Simulation summary

## Tl, thin (0001)-oriented layer, thickness ≈ 14 Å, Cd substituted for the outermost Tl
SCAN results
electron work function: 4.03 eV

## Mn9AgIr2N3 [P-3m1]
DFT (PBE) results
magnetization M: 1.89 Bohr magnetons per atom

## InSbSe<sub>3</sub> [R3m], freestanding sheet, layer number N = 1
PBE+D3(BJ) results
cleaving energy: 0.39 J/m2

## VTiBa<sub>2</sub>S<sub>6</sub> [P-3m1]
DFT (PBE) results
calculated band-gap energy: 0.00 eV

## WC-type NbN [P-6m2], (11-20) surface plane, 7.4 Å thick layer
DFT (PBE) results
electron work function: 4.05 eV
experiment: NbN (phase not stated): work function = 3.92 eV

## Ba2PCl [R-3m], (11-20) surface, 9.2 Å film
r2SCAN meta-GGA results
IP: 3.01 eV

## Al<sub>2</sub>GaIn<sub>2</sub>P<sub>5</sub> [R3m], (11-20) surface plane, 4.0 Å thick layer
DFT (PBE) results
remark: doubtful: it includes the strain energy of another functional's geometry
surface energy per unit area: 0.57 J/m2

## TaNbC2 [R-3m], (11-20) surface, 9.4 Å film
DFT (PBEsol) results
surface energy per unit area: 3.46 J/m2